Calculations on InGaAlP3 [Cm] (under biaxial strain of +0.75% in the (100) plane) with PBE yield a maximum first-shell Ga–neighbour separation r_max of 2.423 Å and an out-of-plane strain normal to (100) of -0.426 %.

Calculations on HgZnSSe [P3m1] with r²SCAN yield a calculated bandgap energy of 0.7 eV.

With BLYP, we obtain for ordered AlAs0.75Sb0.25 [Cm] (under biaxial strain of +4.5% in the (010) plane) a hole conductivity effective mass (directional harmonic mean) of 0.158 m_e.

With r²SCAN, we obtain for ordered Si0.5Ge0.25Sn0.25 [Pmm2] ([100]–[001] shear strain: +4.5%) an E_strain of 9.081 meV per atom and a tangential stress of 2.681 GPa.

Calculations on Pt5S7Se3 [P3m1] (+1.6% uniaxial strain along [1-100]) with rev-vdW-DF2 yield a calculated bandgap energy of 0.0 eV.

Calculations on NaAg3Cl4 [P-43m] with PET-OMat-S (machine-learned potential) yield a lowest q = 0 optical phonon frequency ν_opt (minus sign if imaginary) of 23.51 cm^-1.

Calculations on Al5P2As2Sb [R3m] with GFN1-xTB (tight binding) (remark: without LO-TO splitting) yield a maximum zone-center phonon frequency (no LO-TO splitting) of 460 cm^-1.

With r²SCAN, we obtain for InAlN2 [Cm] (+3.6% uniaxial strain along [010], other dimensions held) a me* of 0.18 m_e.

With PET-MAD-S 1.6+D3(BJ) (machine-learned potential), we obtain for ordered InSe0.5S0.5 [P-6m2] an average volume per atom of 28 Å^3/atom.

Calculations on Ru2CoRh [Pmm2] with WC (remark: not the ground state) yield a calculated bandgap energy of 0.0 eV.

With PBEsol, we obtain for La3Al3N2O6 [Cm] (uniaxially strained by +1.2% along [001]) a me* of 0.46 m_e.

Calculations on BiSbSeTe2 [R3m] (+1.5% biaxial strain in the (0001) plane, other dimensions held) with PBE+D3(BJ) yield an E_strain of 4.212 meV per atom and a direction-averaged in-plane stress σip (positive for tension) of 1.433 GPa.

With PBEsol, we obtain for ordered Ta0.5Nb0.5C [Cm] a shortest C–neighbor distance in the first coordination shell of 2.209 Å and a maximum first-shell C–neighbour separation r_max of 2.237 Å.

With PBEsol, we obtain for La3TiAl2O9 [Cmmm] (under biaxial strain of -0.8% in the (001) plane) a calculated bandgap energy of 0.0 eV.

With r²SCAN, we obtain for NaHgBr2 [R-3m] (in the NaAuBr2 lattice) a mean NN distance of 2.888 Å and a ⟨dNN⟩ (Hg site, 6-fold coordination) of 3.035 Å.

With r²SCAN, we obtain for Sn3GeO8 [I-42m] (at 10 GPa) an average volume per atom of 10 Å^3/atom.